Simulation summary

Ca6BiAsN2 [Fm-3m]
functional: r²SCAN
E_f: -1.2 eV per atom

LiNi2O4 [P2/m]
functional: r²SCAN
E_f: -1.3 eV per atom